DFT results

At the HSE06 + spin-orbit coupling level, electron carriers in thorium diarsenide in Pnma shows a Seebeck coefficient at 900 K (doping 1e+18 per cm³) of 34 μV/K, a Seebeck coefficient at 900 K (doping 1e+19 per cm³) of 32 μV/K, a Seebeck coefficient at 900 K (doping 1e+20 per cm³) of 3 μV/K and a Seebeck coefficient at 900 K (doping 1e+21 per cm³) of -63 μV/K. At the HSE06 + spin-orbit coupling level, positive charge carriers (holes) in barium tungsten oxide Ba3W2O9 in R-3m shows a Seebeck coefficient at 900 K (doping 1e+18 per cm³) of 866 μV/K, a Seebeck coefficient at 900 K (doping 1e+19 per cm³) of 668 μV/K, a Seebeck coefficient at 900 K (doping 1e+20 per cm³) of 469 μV/K and a Seebeck coefficient at 900 K (doping 1e+21 per cm³) of 271 μV/K. According to r2SCAN + spin-orbit coupling, positive charge carriers (holes) in La2P3N7 in C2/c has a Seebeck coefficient at 900 K (doping 1e+18 per cm³) of 803 μV/K, a Seebeck coefficient at 900 K (doping 1e+19 per cm³) of 604 μV/K, a Seebeck coefficient at 900 K (doping 1e+20 per cm³) of 406 μV/K and a Seebeck coefficient at 900 K (doping 1e+21 per cm³) of 207 μV/K. According to r2SCAN + spin-orbit coupling, holes in Ba2CuO2Cl in R-3m (remark: The holes are so heavy that they may hop rather than move in bands, which the calculation assumes) has a Seebeck coefficient at 900 K (doping 1e+18 per cm³) of 877 μV/K, a Seebeck coefficient at 900 K (doping 1e+19 per cm³) of 679 μV/K, a Seebeck coefficient at 900 K (doping 1e+20 per cm³) of 480 μV/K and a Seebeck coefficient at 900 K (doping 1e+21 per cm³) of 280 μV/K. At the r2SCAN + spin-orbit coupling level, positive charge carriers (holes) in I-copper tungsten selenide (remark: The undoped crystal's own electrons and holes change the coefficient by 10 μV/K or more up to 10¹⁸ per cm³ at 900 K, and the second set's often at heavier doping and lower temperature too. Those values hang on the gap, and on giving electrons and holes the same relaxation time. r2SCAN usually makes a gap too narrow. HSE06 gives these bands a gap of 1.89 eV) shows a Seebeck coefficient at 900 K (doping 1e+18 per cm³) of 732 μV/K, a Seebeck coefficient at 900 K (doping 1e+19 per cm³) of 546 μV/K, a Seebeck coefficient at 900 K (doping 1e+20 per cm³) of 349 μV/K and a Seebeck coefficient at 900 K (doping 1e+21 per cm³) of 163 μV/K. At the r2SCAN + spin-orbit coupling level, electron carriers in BiAlAsO6 in P-31c (remark: The undoped crystal's own electrons and holes change the coefficient by 10 μV/K or more up to 10²¹ per cm³ at 300 K, up to 10²¹ at 600 K and up to 10²¹ at 900 K, and the second set's often at heavier doping and lower temperature too. Those values, of which some even have their sign reversed, hang on the overlap, and on giving electrons and holes the same relaxation time. r2SCAN can close a real gap. HSE06 gives these bands no gap) shows a Seebeck coefficient at 900 K (doping 1e+18 per cm³) of 12 μV/K, a Seebeck coefficient at 900 K (doping 1e+19 per cm³) of 12 μV/K, a Seebeck coefficient at 900 K (doping 1e+20 per cm³) of 12 μV/K and a Seebeck coefficient at 900 K (doping 1e+21 per cm³) of 9 μV/K. According to r2SCAN + spin-orbit coupling, positive charge carriers (holes) in Ag2HgGeTeS3 in Cm (remark: The undoped crystal's own electrons and holes change the coefficient by 10 μV/K or more up to 10¹⁸ per cm³ at 300 K, up to 10¹⁹ at 600 K and up to 10²⁰ at 900 K, and the second set's often at heavier doping and lower temperature too. Those values, of which some even have their sign reversed, hang on the gap, and on giving electrons and holes the same relaxation time. r2SCAN usually makes a gap too narrow. HSE06 gives these bands a gap of 0.80 eV) has a Seebeck coefficient at 900 K (doping 1e+18 per cm³) of -92 μV/K, a Seebeck coefficient at 900 K (doping 1e+19 per cm³) of 5 μV/K, a Seebeck coefficient at 900 K (doping 1e+20 per cm³) of 283 μV/K and a Seebeck coefficient at 900 K (doping 1e+21 per cm³) of 126 μV/K. According to r2SCAN + spin-orbit coupling, electron carriers in cubic cadmium(II) sulfide in F-43m has a Seebeck coefficient at 900 K (doping 1e+18 per cm³) of -407 μV/K, a Seebeck coefficient at 900 K (doping 1e+19 per cm³) of -218 μV/K and a Seebeck coefficient at 900 K (doping 1e+20 per cm³) of -79 μV/K. According to HSE06 + spin-orbit coupling, electron carriers in lutetium scandium oxide Lu3ScO6 in R-3 has a Seebeck coefficient at 900 K (doping 1e+18 per cm³) of -534 μV/K, a Seebeck coefficient at 900 K (doping 1e+19 per cm³) of -337 μV/K and a Seebeck coefficient at 900 K (doping 1e+20 per cm³) of -155 μV/K. According to r2SCAN + spin-orbit coupling, electron carriers in InSbSe in Cm has a Seebeck coefficient at 900 K (doping 1e+18 per cm³) of -531 μV/K, a Seebeck coefficient at 900 K (doping 1e+19 per cm³) of -340 μV/K, a Seebeck coefficient at 900 K (doping 1e+20 per cm³) of -194 μV/K and a Seebeck coefficient at 900 K (doping 1e+21 per cm³) of -107 μV/K. According to HSE06 + spin-orbit coupling, electron carriers in ordered Ba1.5Sr1.5SbN in P63/mmc has a Seebeck coefficient at 900 K (doping 1e+18 per cm³) of -636 μV/K, a Seebeck coefficient at 900 K (doping 1e+19 per cm³) of -440 μV/K, a Seebeck coefficient at 900 K (doping 1e+20 per cm³) of -252 μV/K and a Seebeck coefficient at 900 K (doping 1e+21 per cm³) of -101 μV/K. At the r2SCAN + spin-orbit coupling level, electron carriers in Cs3BAs2 in C2/c shows a Seebeck coefficient at 900 K (doping 1e+18 per cm³) of -675 μV/K, a Seebeck coefficient at 900 K (doping 1e+19 per cm³) of -477 μV/K, a Seebeck coefficient at 900 K (doping 1e+20 per cm³) of -282 μV/K and a Seebeck coefficient at 900 K (doping 1e+21 per cm³) of -102 μV/K. At the r2SCAN + spin-orbit coupling level, positive charge carriers (holes) in bismuth gallium rhodium sulfide BiGaRh2S6 in P21/m (remark: The undoped crystal's own electrons and holes change the coefficient by 10 μV/K or more up to 10¹⁸ per cm³ at 600 K and up to 10¹⁹ at 900 K, and the second set's often at heavier doping and lower temperature too. Those values hang on the gap, and on giving electrons and holes the same relaxation time. r2SCAN usually makes a gap too narrow. HSE06 gives these bands a gap of 1.55 eV) shows a Seebeck coefficient at 900 K (doping 1e+18 per cm³) of 57 μV/K, a Seebeck coefficient at 900 K (doping 1e+19 per cm³) of 410 μV/K, a Seebeck coefficient at 900 K (doping 1e+20 per cm³) of 288 μV/K and a Seebeck coefficient at 900 K (doping 1e+21 per cm³) of 121 μV/K. At the HSE06 + spin-orbit coupling level, positive charge carriers (holes) in strontium yttrium sulfide SrY2S4 in Pnma shows a Seebeck coefficient at 900 K (doping 1e+18 per cm³) of 672 μV/K, a Seebeck coefficient at 900 K (doping 1e+19 per cm³) of 474 μV/K, a Seebeck coefficient at 900 K (doping 1e+20 per cm³) of 282 μV/K and a Seebeck coefficient at 900 K (doping 1e+21 per cm³) of 123 μV/K. At the HSE06 + spin-orbit coupling level, positive charge carriers (holes) in cesium hexafluoroniobate(V) in R-3 (remark: The holes are so heavy that they may hop rather than move in bands, which the calculation assumes) shows a Seebeck coefficient at 900 K (doping 1e+18 per cm³) of 936 μV/K, a Seebeck coefficient at 900 K (doping 1e+19 per cm³) of 738 μV/K, a Seebeck coefficient at 900 K (doping 1e+20 per cm³) of 540 μV/K and a Seebeck coefficient at 900 K (doping 1e+21 per cm³) of 341 μV/K. According to r2SCAN + spin-orbit coupling, electron carriers in Sb3AsS6 in Pmc21 (remark: The undoped crystal's own electrons and holes change the coefficient by 10 μV/K or more up to 10¹⁸ per cm³ at 900 K, and the second set's often at heavier doping and lower temperature too. Those values hang on the gap, and on giving electrons and holes the same relaxation time. r2SCAN usually makes a gap too narrow. HSE06 gives these bands a gap of 1.42 eV) has a Seebeck coefficient at 900 K (doping 1e+18 per cm³) of -551 μV/K, a Seebeck coefficient at 900 K (doping 1e+19 per cm³) of -399 μV/K, a Seebeck coefficient at 900 K (doping 1e+20 per cm³) of -212 μV/K and a Seebeck coefficient at 900 K (doping 1e+21 per cm³) of -57 μV/K.